Simulation summary

Q: What does r²SCAN+rVV10 give for MnBr2 (manganous bromide) in No. 122?
A: The total magnetic moment per atom is 0.00 Bohr magnetons per atom.

Task: estimate the r²SCAN+U result for Mn3HF5 in I41md.
Answer: max. atomic moment 4.25 μB, μ_0M 0.00 T and min(E_non-FM) − E_FM -26 meV per magnetic atom

Task: estimate the r²SCAN+rVV10 with independent particles and HSE06's gap, at 589 nm result for Cs5Bi3B2S10 in No. 10 (gap: HSE06, wavelength: 589, thickness: 500).
Answer: real part of the complex refractive index at 589 nm 2.71 and optical birefringence at 589 nm 0.422

Q: What does r2SCAN give for KRhSn in No. 198?
A: The atomic volume is 29.4 Å3/atom.